Within Boltzmann equation in r2SCAN+U, orthorhombic Pd3MnO6 [Cmmm, orthorhombic] (remark: without scattering by spins) is found to have a κ_lat anisotropy ratio (max/min) at room temperature from BTE calculations using r2SCAN with a Hubbard U correction of 1.53, a lattice thermal conductivity along the least conductive direction at room temperature (BTE, r2SCAN+U) of 18.60 W/mK and an isotropically averaged lattice contribution to the thermal conductivity at room temperature (DFT+U, r2SCAN functional) of 23.4 W/mK.
monoclinic Ni4Li3SbO8 [C2/m, monoclinic] was studied in Boltzmann equation in r2SCAN+U (remark: without scattering by spins), where its κ_lat anisotropy ratio (max/min) at room temperature from BTE calculations using r2SCAN with a Hubbard U correction equals 1.53, its lattice thermal conductivity along the least conductive direction at room temperature (BTE, r2SCAN+U) equals 3.09 W/mK and its directionally averaged κ_L at room temperature (BTE, r2SCAN+U) equals 3.86 W/mK.
Within Boltzmann equation in r2SCAN+U, cubic CdCu3O4 [Pm-3n, cubic] (remark: without scattering by spins) is found to have a κ_lat anisotropy ratio (max/min) at room temperature from BTE calculations using r2SCAN with a Hubbard U correction of 1.00, a lattice thermal conductivity along the least conductive direction at room temperature (BTE, r2SCAN+U) of 8.17 W/mK and a directionally averaged κ_L at room temperature (BTE, r2SCAN+U) of 8.17 W/mK.
tetragonal V4SrO9 [P4/n, tetragonal] was studied in Boltzmann equation in r2SCAN+U (remark: without scattering by spins), where its κ_lat anisotropy ratio (max/min) at room temperature from BTE calculations using r2SCAN with a Hubbard U correction equals 2.52, its lattice thermal conductivity along the least conductive direction at room temperature (BTE, r2SCAN+U) equals 3.48 W/mK and its isotropically averaged lattice contribution to the thermal conductivity at room temperature (DFT+U, r2SCAN functional) equals 7.00 W/mK.